Computed values

Q: What does r2SCAN meta-GGA give for rhombohedral B12ClCs3H12 (R-3m, no. 166)?
A: The largest ωLO among the polar modes is 2597 cm^-1.

Task: estimate the r2SCAN meta-GGA result for hexagonal Ga5HO8 (P63mc, no. 186) (at 300 K).
Answer: 50% thermal conductivity accumulation frequency at 100 nm grain size 85 cm^-1 and 90% thermal conductivity accumulation frequency at 100 nm grain size 213 cm^-1

Task: estimate the r2SCAN+rVV10 and r2SCAN result for tetragonal AgIn5Te8 (P-42m, no. 111).
Answer: maximum squared thickness-shear coupling factor 1.2 %, largest effective transverse piezoelectric coefficient of a clamped film 0.18 C/m² and maximum energy harvesting figure of merit 0.3 GPa

Task: estimate the r2SCAN meta-GGA result for Ru7IrO16 (Immm).
Answer: root mean square displacement (RMSD) of O along the crystallographic a axis at 298 K 0.067 Å, rms displacement u_rms of O along [010] at T = 298 K 0.067 Å and r.m.s. amplitude of thermal vibration of O along the c-axis at T = 298 K 0.059 Å

Task: estimate the r2SCAN meta-GGA result for orthorhombic MgO4Se (Cmcm, no. 63) (at 300 K).
Answer: cubic anharmonic force as a percentage of the harmonic force at classical thermal displacements 14, four-phonon percentage of the total scattering rate of heat-carrying phonons 5 and percentage contribution of tunneling to thermal conductivity 4

Q: What does r2SCAN meta-GGA give for monoclinic LiRhS4 (P21/c, no. 14) (at 600 K)?
A: The a-axis lattice thermal conductivity of a single 100 nm grain is 4.9 W/m·K, the intragrain lattice thermal conductivity along b for a grain size of 100 nm is 5.1 W/m·K and the κL along c in a single 100 nm grain is 5.3 W/m·K.

Task: estimate the r2SCAN + SOC result for orthorhombic Ba2Bi2Zn (Ibam, no. 72) (remark: The undoped crystal's own electrons and holes change the coefficient by 10 μV/K or more up to 10²⁰ per cm³ at 300 K, up to 10²⁰ at 600 K and up to 10²⁰ at 900 K, and the second set's often at heavier doping and lower temperature too. Those values hang on the overlap, and on giving electrons and holes the same relaxation time. r2SCAN can close a real gap. HSE06 gives these bands no gap).
Answer: thermoelectric power of the undoped crystal parallel to the c axis at 300 K 42 uV/K, thermoelectric power of the undoped crystal parallel to the c axis at 600 K 52 uV/K and thermoelectric power of the undoped crystal parallel to the c axis at 900 K 49 uV/K

Q: What does r2SCAN meta-GGA give for monoclinic Ba2LiN4Re (P21/m, no. 11)?
A: The atomic volume is 17 Å³/atom.

Task: estimate the r2SCAN meta-GGA result for monoclinic AsCuP (P21/c, no. 14).
Answer: ε(0) 16

Q: What does r2SCAN+U give for monoclinic B4O8U (C2/c, no. 15)?
A: The heat of formation is -2.9 eV per atom.

Task: estimate the r2SCAN meta-GGA result for monoclinic Gd2O6W (P2/c, no. 13) (at 300 K).
Answer: phonon thermal conductivity (κph) 4.2 W/m·K, lattice thermal conductivity without isotope scattering 4.2 W/m·K, phonon thermal conductivity for a grain size of 100 nm 2.9 W/m·K, phononic thermal diffusivity 1.7 mm²/s, ρc_v 2.49 MJ/(m³ K) and heat-capacity-weighted anharmonic phonon linewidth as a percentage of frequency 2.1

Q: What does r2SCAN meta-GGA give for orthorhombic Cs2LiO4V (Cmc21, no. 36) (at 300 K)?
A: The median vg of heat-carrying phonons along the direction of lowest κ is 1.3 km s⁻¹ and the median lifetime of the phonons responsible for heat conduction along the hardest heat-flow direction is 8.0 ps.